Calculated properties

HSE06 run on TlKO₂ (space group R3̄m, rhombohedral), oxygen-site hydrogen, on 1 of 26 sublattice sites finished: substitution energy = 3.11 eV
PBEsol run on selenium (Se) (space group Pm3̄m, cubic), substitutional phosphorus, on 1 of 32 sublattice sites (remark: doubtful) finished: substitution energy = 0.34 eV
BEEF-vdW run on Ni₆MoSc (space group Pmm2, orthorhombic), molybdenum-site manganese, on 1 of 4 sublattice sites (remark: doubtful: it includes the strain energy of another functional's geometry) finished: substitution energy = 0.04 eV
r2SCAN run on Nb₂Ba₄O₉ (space group P6₃/m, hexagonal), niobium-site tin, on 1 of 4 sublattice sites finished: substitution energy = 6.92 eV
PBEsol run on MgMnSn (space group P4/nmm), Ca substituting for Mg, 1 in 8 finished: substitution energy = -0.40 eV
r2SCAN run on TlPd₂Se₃ (space group P3̄m1, trigonal), palladium-site copper (6-fold site), on 1 of 12 sublattice sites finished: substitution energy = 1.18 eV
r2SCAN run on calcium hexafluorotitanate (CaTiF₆) (space group Fm3̄m, cubic), fluorine-site chlorine, on 1 of 24 sublattice sites finished: substitution energy = 2.64 eV
MACE-MPA-0 (machine-learned potential) run on Hf₃Y₅As₈ (space group R3̄m, rhombohedral), arsenic-site germanium (next to 3 Hf and 3 Y), on 1 of 16 sublattice sites finished: substitution energy = 1.00 eV
HSE06 run on Al₃V₂ (space group P4/m, tetragonal), aluminum-site germanium (next to 6 Al and 6 V), on 1 of 18 sublattice sites finished: substitution energy = 0.36 eV
PBEsol run on fergusonite lutetium tantalate (space group C2/c, monoclinic), lutetium-site iridium, on 1 of 4 sublattice sites finished: substitution energy = 10.19 eV
PBEsol run on Rh₂MgSrGe₂ (space group P4mm, tetragonal), germanium-site gallium (site 1 of 2), on 1 of 8 sublattice sites finished: substitution energy = 0.13 eV
LDA run on TaTi₂B₆ (space group P6/mmm, hexagonal), boron-site gallium, on 1 of 18 sublattice sites (remark: doubtful: it includes the strain energy of another functional's geometry) finished: substitution energy = 4.10 eV
BEEF-vdW run on delafossite copper indium oxide, copper-site gold, on 1 of 7 sublattice sites finished: substitution energy = 0.66 eV
HSE06 run on Ru₃V₂ (space group I4/mmm, tetragonal), vanadium-site zirconium, on 1 of 10 sublattice sites finished: substitution energy = 0.24 eV
PBEsol run on GaZn₂Ir₄Ti (space group P4/mmm, tetragonal), titanium-site niobium, on 1 of 4 sublattice sites finished: substitution energy = 0.93 eV
MACE-MPA-0 (machine-learned potential) run on AuKRbSb (space group P2₁/m, monoclinic), rubidium-site cesium, on 1 of 8 sublattice sites finished: substitution energy = 0.02 eV
PBEsol run on RhLa₂Si₃ (space group P6/mmm, hexagonal), silicon-site gallium, on 1 of 12 sublattice sites finished: substitution energy = 0.55 eV
r2SCAN run on dizirconium carbide (Zr₂C) (space group C2/m, monoclinic), carbon-site chlorine, on 1 of 12 sublattice sites finished: substitution energy = 1.01 eV
SCAN run on Pb₇S₂Se₃Te₂ (space group P1̄, triclinic), selenium-site bismuth (site 1 of 2), on 1 of 6 sublattice sites (remark: doubtful: it includes the strain energy of another functional's geometry) finished: substitution energy = 2.04 eV
AM05 run on magnesium orthosilicate (Mg₂SiO₄) (space group P3̄m1, trigonal), silicon-site gold, on 1 of 6 sublattice sites (remark: doubtful: it includes the strain energy of another functional's geometry) finished: substitution energy = 10.72 eV
HSE06 run on Mg3VRh4 (space group R-3m), Cu substituting for Rh (next to 7 Mg, 6 Rh and 1 V), 1 in 16 finished: substitution energy = 1.26 eV
r2SCAN run on Cu₅Ni₅Sc₂ (space group Pmmm, orthorhombic), scandium-site hafnium (next to 10 Cu and 8 Ni), on 1 of 4 sublattice sites finished: substitution energy = 0.38 eV
PBEsol run on cadmium diphosphide (CdP₂) (space group Pna2₁, orthorhombic), cadmium-site magnesium, on 1 of 8 sublattice sites finished: substitution energy = -0.73 eV
r2SCAN run on GaAl3P2Sb2 (space group Cm), Sn substituting for Sb (site 2 of 2), 1 in 12 (remark: doubtful) finished: substitution energy = 1.14 eV